DFT results

PdCaGe3 in Pm-3n, (110) surface by PBEsol → workfunction 3.74 eV
Co2NaO4 in R-3m, (10-17) surface by r2SCAN → workfunction 3.56 eV